Calculated properties

* Mg2ZnO3 [Immm], (0 1 0) face: DFT (r2SCAN) E_surf 1.0 J m-2